## SnCl4·5H2O [C2/c, monoclinic]
r2SCAN+rVV10 results
average net Bader charge per Sn atom: 2.32 e
average net Bader charge per O atom: -1.26 e
average net Bader charge per H atom: 0.64 e
average net Bader charge per Cl atom: -0.62 e